Calculated properties

Within r2SCAN+U, the barium copper oxide BaCu3O4 [Cmmm] is found to have a largest atomic moment of 0.62 μB and a magnetisation of 0.00 T.

Within r2SCAN, the Nb-Mn-Ni compound NbMn2Ni9 [P4/mmm] (remark: the magnetic order is undecided) is found to have a largest atomic moment of 3.67 μB, a magnetisation of 0.95 T, a size of the spin polarisation at Fermi level of 16 % and a lead of parallel spins over the best other order of 0.0 meV per magnetic atom.

the indium iridium oxide In6IrO12 [R-3] was studied in r2SCAN, where its largest atomic moment equals 1.14 μB, its magnetisation equals 0.00 T and its lead of parallel spins over the best other order equals -5 meV per magnetic atom.

the gadolinium molybdenum oxide Gd2MoO6 [C2/c] was studied in r2SCAN (remark: the magnetic order is undecided), where its largest atomic moment equals 6.85 μB, its magnetisation equals 0.00 T and its lead of parallel spins over the best other order equals -2 meV per magnetic atom.

Ce5Ga2Ge [I4/mcm] was studied in r2SCAN (remark: the magnetic order is undecided), where its largest atomic moment equals 1.23 μB, its magnetisation equals 0.39 T, its size of the spin polarisation at Fermi level equals 43 % and its lead of parallel spins over the best other order equals 1 meV per magnetic atom.

Within r2SCAN, the Ru-Mn-Al compound Ru2MnAl [Fm-3m] is found to have a largest atomic moment of 2.97 μB, a magnetisation of 0.00 T, a size of the spin polarisation at Fermi level of 0.00 % and a lead of parallel spins over the best other order of -68 meV per magnetic atom.

ScRu2B3 [Cmcm] was studied in r2SCAN (remark: the magnetic order is undecided), where its largest atomic moment equals 0.07 μB, its magnetisation equals 0.01 T, its size of the spin polarisation at Fermi level equals 45 % and its lead of parallel spins over the best other order equals 1 meV per magnetic atom.

Within r2SCAN, the La-Pt compound La5Pt2 [C2/c] (remark: the magnetic order is undecided) is found to have a largest atomic moment of 0.05 μB, a magnetisation of 0.03 T and a size of the spin polarisation at Fermi level of 10 %.

the Fe-Zn compound FeZn [P4/mmm] was studied in r2SCAN, where its largest atomic moment equals 2.73 μB, its magnetisation equals 1.18 T, its size of the spin polarisation at Fermi level equals 38 % and its lead of parallel spins over the best other order equals 49 meV per magnetic atom.

the Zr-Co-In-Sn compound Zr4Co2In3Sn2 [P2/m] was studied in r2SCAN, where its largest atomic moment equals 1.28 μB, its magnetisation equals 0.00 T, its size of the spin polarisation at Fermi level equals 0.00 % and its lead of parallel spins over the best other order equals -58 meV per magnetic atom.

the Gd-Pt-Ga compound GdPt2Ga2 [P4/nmm] was studied in r2SCAN, where its largest atomic moment equals 7.10 μB, its magnetisation equals 0.00 T, its size of the spin polarisation at Fermi level equals 0.00 % and its lead of parallel spins over the best other order equals -8 meV per magnetic atom.

the Fe-Co-Al compound FeCo3Al2 [P-3m1] was studied in revTPSS, where its largest atomic moment equals 2.71 μB, its magnetisation equals 0.87 T, its size of the spin polarisation at Fermi level equals 100 % and its lead of parallel spins over the best other order equals 64 meV per magnetic atom.

Co3PtO6 [P2/m] was studied in r2SCAN, where its largest atomic moment equals 2.52 μB, its magnetisation equals 0.12 T and its lead of parallel spins over the best other order equals -25 meV per magnetic atom.

Within r2SCAN, Bi3FeO7 [Imma] is found to have a largest atomic moment of 3.64 μB, a magnetisation of 0.00 T, a size of the spin polarisation at Fermi level of 0.00 % and a lead of parallel spins over the best other order of -49.1 meV per magnetic atom.